Computed values

Mg3Sb2 in Ia-3 by DD-r²SCANH with spin-orbit coupling -> theoretical band gap 1.87 eV; vs measured: Mg3Sb2 (P-3m1): band gap = 0.82 eV (0 K)
Mn₂Fe₄Ga₂H in P4/mmm by HSE06 -> theoretical band gap 0.00 eV